* AuSb5 in No. 12: r²SCAN+rVV10 electric field gradient Vzz at Au -16.0 ×10²¹ V/m², (Vxx − Vyy)/Vzz at the Au site 0.04, Au quadrupolar coupling magnitude 212 MHz, highest Au NQR frequency 106 MHz
* Fr2HgPo2 in No. 12: r²SCAN+rVV10 electric field gradient Vzz at Hg -62.4 ×10²¹ V/m², (Vxx − Vyy)/Vzz at the Hg site 0.02, Hg quadrupolar coupling magnitude 584 MHz, highest Hg NQR frequency 292 MHz
* Sr3Sn2 in No. 127: r²SCAN electric field gradient Vzz at Sn -14.7 ×10²¹ V/m², (Vxx − Vyy)/Vzz at the Sn site 0.76
* NiAuAl4 in P4/mmm: r²SCAN electric field gradient Vzz at Au -16.6 ×10²¹ V/m², (Vxx − Vyy)/Vzz at the Au site 0.00, Au quadrupolar coupling magnitude 220 MHz, highest Au NQR frequency 110 MHz
* RhCuAuIn in No. 47: r²SCAN electric field gradient Vzz at Au 22.5 ×10²¹ V/m², (Vxx − Vyy)/Vzz at the Au site 0.41, Au quadrupolar coupling magnitude 298 MHz, highest Au NQR frequency 153 MHz
* Zr2AuP in No. 166: r²SCAN electric field gradient Vzz at Au -27.4 ×10²¹ V/m², (Vxx − Vyy)/Vzz at the Au site 0.00
* Cs3Hg2Br5Cl2 in I4/mmm: r²SCAN+rVV10 electric field gradient Vzz at Hg -5.44 ×10²¹ V/m², (Vxx − Vyy)/Vzz at the Hg site 0.00, Hg quadrupolar coupling magnitude 50.9 MHz, highest Hg NQR frequency 25.5 MHz
* LaIrSi2 in No. 63: r²SCAN electric field gradient Vzz at Ir 3.91 ×10²¹ V/m², (Vxx − Vyy)/Vzz at the Ir site 0.96
* BaAu in No. 62: r²SCAN electric field gradient Vzz at Au 11.4 ×10²¹ V/m², (Vxx − Vyy)/Vzz at the Au site 0.77
* CuAuZn2 in Pmmn: r²SCAN electric field gradient Vzz at Au -2.53 ×10²¹ V/m², (Vxx − Vyy)/Vzz at the Au site 0.05
* PdAuF6 in No. 2: r²SCAN electric field gradient Vzz at Au -30.2 ×10²¹ V/m², (Vxx − Vyy)/Vzz at the Au site 0.18, Au quadrupolar coupling magnitude 399 MHz, highest Au NQR frequency 201 MHz
* Zn2AuGaTe4 in No. 121: r²SCAN+rVV10 electric field gradient Vzz at Au 1.95 ×10²¹ V/m², (Vxx − Vyy)/Vzz at the Au site 0.00, Au quadrupolar coupling magnitude 25.8 MHz, highest Au NQR frequency 12.9 MHz